Ba2NF in No. 166 by DFT-PBEsol (remark: doubtful) → mean clamped-ion dielectric constant 5.353, mean long-wavelength refractive index 2.314
RbKSr2Sb2 in No. 99 by DFT-PBEsol (remark: doubtful) → mean clamped-ion dielectric constant 6.257, mean long-wavelength refractive index 2.502
Si3CN4 in Pm by DFT (r2SCAN) → mean clamped-ion dielectric constant 5.190, mean long-wavelength refractive index 2.278
scheelite-type SrMoO4 in I41/a by DFT (r2SCAN) → mean clamped-ion dielectric constant 3.458, mean long-wavelength refractive index 1.860, signed birefringence (nε − nω) 0.002; vs lab value: refractive index 1.94 (scheelite, single crystal)
KBaAs in F-43m by DFT-PBEsol (remark: doubtful) → mean clamped-ion dielectric constant 6.323, average lattice thermal conductivity at 300 K 2.700 W m-1 K-1, mean phonon thermal conductivity κph at 300 K, excluding phonon-isotope scattering 2.706 W m-1 K-1, mean long-wavelength refractive index 2.514
Mg2BiAsP2 in No. 1 by DFT-PBEsol (remark: doubtful) → mean clamped-ion dielectric constant 15.64, mean long-wavelength refractive index 3.955
NaIn3P2Se2 in P-4m2 by DFT-PBEsol (remark: doubtful) → mean clamped-ion dielectric constant 7.788, mean long-wavelength refractive index 2.791
MgCd2Zn3Te6 in P3m1 by DFT-PBEsol (remark: doubtful) → mean clamped-ion dielectric constant 8.461, mean long-wavelength refractive index 2.909
CsICl2 in No. 194 by DFT (r2SCAN) → mean clamped-ion dielectric constant 2.349, mean long-wavelength refractive index 1.533, signed birefringence (nε − nω) 0.365; vs lab value: CsICl2 (R-3m): refractive index 2.15 (at 589 nm, along c)
BiSb3In4O12 in No. 6 by r2SCAN+D4 → mean clamped-ion dielectric constant 5.475, mean long-wavelength refractive index 2.340
K2TlIn3Br6 in C2 by DFT (r2SCAN) → mean clamped-ion dielectric constant 4.204, mean long-wavelength refractive index 2.050
LiSb3O4Br2 in No. 38 by r2SCAN+D4 → mean clamped-ion dielectric constant 5.698, mean long-wavelength refractive index 2.387
Mg3Be3Se4Te2 in No. 156 by DFT-PBEsol (remark: doubtful) → mean clamped-ion dielectric constant 6.006, mean long-wavelength refractive index 2.451
Rb2TaNbO6 in No. 44, in the K2TaNbO6 lattice by DFT (r2SCAN) → mean clamped-ion dielectric constant 5.135, mean long-wavelength refractive index 2.266
Ag2InGaO4 in R-3m, 1 + 1 superlattice by DFT-PBEsol (remark: doubtful) → mean clamped-ion dielectric constant 6.082, average lattice thermal conductivity at 300 K 12.19 W m-1 K-1, κL perpendicular to c at 300 K 11.83 W m-1 K-1, κph ∥ c at 300 K 12.92 W m-1 K-1, mean phonon thermal conductivity κph at 300 K, excluding phonon-isotope scattering 12.29 W m-1 K-1, mean long-wavelength refractive index 2.466
K2In2Si3GeO12 in No. 1 by DFT (r2SCAN) → mean clamped-ion dielectric constant 3.010, mean long-wavelength refractive index 1.735
Ba2LuBiO6 in Fm-3m by r2SCAN+D3(BJ) → mean clamped-ion dielectric constant 4.554, mean long-wavelength refractive index 2.134, signed birefringence (nε − nω) 0.000
Si2GeS6 in No. 43 by DFT-PBEsol → mean clamped-ion dielectric constant 4.643, mean long-wavelength refractive index 2.155
KMgCuSe2 in No. 13, under 4 GPa pressure by DFT (r2SCAN) → mean clamped-ion dielectric constant 5.000, mean long-wavelength refractive index 2.236
Ca5P8 in No. 12 by DFT (r2SCAN) → mean clamped-ion dielectric constant 8.345, mean long-wavelength refractive index 2.889
LuYTl2Te3S in No. 6 by DFT-PBEsol (remark: doubtful) → mean clamped-ion dielectric constant 10.23, mean long-wavelength refractive index 3.199
Sr2GeO4 in No. 70 by AK13 → mean clamped-ion dielectric constant 2.833, mean long-wavelength refractive index 1.683
Ca2WS5 in No. 5 by DFT (r2SCAN) (remark: doubtful) → mean clamped-ion dielectric constant 5.938, mean long-wavelength refractive index 2.437
Zn2TiSnO6 in No. 146 by DFT (r2SCAN) → mean clamped-ion dielectric constant 4.831, mean long-wavelength refractive index 2.198, signed birefringence (nε − nω) -0.165
MgZn3O4 in No. 115 by DFT-PBEsol (remark: doubtful) → mean clamped-ion dielectric constant 4.477, mean long-wavelength refractive index 2.116
NaB2NbO6 in R-3 by AM05 → mean clamped-ion dielectric constant 3.838, mean long-wavelength refractive index 1.959, signed birefringence (nε − nω) -0.366
HgTeSeS in C2/m by HLE16 (remark: doubtful) → mean clamped-ion dielectric constant 11.14, mean long-wavelength refractive index 3.338
Mg4OTe3 in No. 160 by N12 (remark: doubtful) → mean clamped-ion dielectric constant 5.765, mean long-wavelength refractive index 2.401
CdAsO2Cl in P21/m by PBEsol+D3(BJ) → mean clamped-ion dielectric constant 4.453, mean long-wavelength refractive index 2.110
Ba2Lu2O5 in No. 123 by DFT (r2SCAN) → mean clamped-ion dielectric constant 4.016, mean long-wavelength refractive index 2.004, signed birefringence (nε − nω) 0.034
Sr4As2ClBr in P2/m by r2SCAN+D4 → mean clamped-ion dielectric constant 5.050, mean long-wavelength refractive index 2.247
Li2InRhO4 in P2/m by r2SCAN+D3(BJ)-ATM → mean clamped-ion dielectric constant 4.833, mean long-wavelength refractive index 2.198